Computed values

At the DFT-PBEsol level, Mg2GeO4 in R-3 shows a ΔE_f of -2.34 eV atom⁻¹.
At the AM05 level, Pb₂Sn₈SeSTe₈ in Cmmm, #65 (remark: doubtful: it includes the strain energy of another functional's geometry) shows a ΔE_f of -0.33 eV atom⁻¹.
According to hybrid DFT (HSE06), BaCu₂GeSe₄ in P3₁21, #152 (remark: doubtful: it includes the strain energy of another functional's geometry) has a ΔE_f of -0.89 eV atom⁻¹.
According to DFT (r2SCAN), Ca₃PbAg₄Bi₄ in Cm, #8 (remark: doubtful: it includes the strain energy of another functional's geometry) has a ΔE_f of -0.46 eV atom⁻¹.
According to rSCAN, trigonal silver fulminate (AgNCO) in R-3, #148 (remark: doubtful: it includes the strain energy of another functional's geometry) has a ΔE_f of 0.31 eV atom⁻¹.
According to rev-vdW-DF2, an isolated sheet of NbMo₃S₈ in Cm, #8 (1-layer) (remark: doubtful: it includes the strain energy of another functional's geometry) has a ΔE_f of -1.04 eV atom⁻¹.
At the DFT (LDA) level, Sr₂SnO₄ in P4₂/ncm, #138 (remark: doubtful: it includes the strain energy of another functional's geometry) shows a ΔE_f of -2.76 eV atom⁻¹.
At the DFT-PBEsol level, Co₂Ni₃Cu₂ in Cm, #8 shows a ΔE_f of 0.05 eV atom⁻¹.
According to r2SCAN+rVV10, Al2B5N5As2 in R3m has a ΔE_f of -0.51 eV atom⁻¹.
According to DFT (r2SCAN), Ca₂Ir₃Rh in R-3m, #166 has a ΔE_f of -0.52 eV atom⁻¹.
According to r2SCAN+rVV10+SOC, Ge₅Te₆ in C2/m, #12 (remark: doubtful: it includes the strain energy of another functional's geometry) has a ΔE_f of 0.00 eV atom⁻¹.
According to DFT (r2SCAN), Pd₅Sn in Cmmm, #65 has a ΔE_f of -0.36 eV atom⁻¹.
At the hybrid DFT (HSE06) level, Hg₃SeTe₂ in Imm2, #44 (remark: doubtful: it includes the strain energy of another functional's geometry) shows a ΔE_f of -0.29 eV atom⁻¹.
At the DFT-PBEsol level, Ti₁₂Al₆CN₅ in P-31m, #162 shows a ΔE_f of -1.22 eV atom⁻¹.
In the lab, TaN (phase not stated) shows a formation enthalpy of -251 kJ/mol (single crystal, 298 K). According to DFT (LDA), TaN in I41md (remark: doubtful: it includes the strain energy of another functional's geometry) has a ΔE_f of -1.53 eV atom⁻¹.
At the hybrid DFT (HSE06) level, Sn2HgBi2 in P-1 (remark: doubtful: it includes the strain energy of another functional's geometry) shows a ΔE_f of 0.11 eV atom⁻¹.